{"compound": "K2Cu2Si3C", "space_group": "I4mm", "method": "rVV10", "remark": "doubtful: it includes the strain energy of another functional's geometry", "heat of formation [eV/atom]": 0.58}
{"compound": "NiAs-type NbS", "space_group": "P63/mmc", "method": "HSE", "DOS near EF (about ±0.4 eV) [states/eV per atom]": 0.503}